DFT results

At the DFT (r2SCAN) level, MoSi2 on Si(111), with segregated Sc shows an energy per unit interface area of 1.21 J m-2. At the DFT (r2SCAN) level, YRh2 on GaAs(001) shows an energy per unit interface area of 0.03 J m-2. At the DFT (r2SCAN) level, a Zr2Ni/Ge(111) Schottky contact shows an energy per unit interface area of -0.85 J m-2. According to DFT (r2SCAN), a Nb5Si3/Si(001) Schottky contact, with O segregation has an energy per unit interface area of 0.70 J m-2. According to DFT (r2SCAN), a Pd3P/3C-SiC(110) Schottky contact has an energy per unit interface area of 1.47 J m-2. At the DFT (r2SCAN) level, a Zr5Si3/InGaP2(110) Schottky contact shows an energy per unit interface area of -0.01 J m-2. At the DFT (r2SCAN) level, a PtBi2/AlN(0001) Schottky contact shows an energy per unit interface area of 2.32 J m-2. At the DFT (r2SCAN) level, a Tm/AlSb(001) Schottky contact shows an energy per unit interface area of -1.73 J m-2.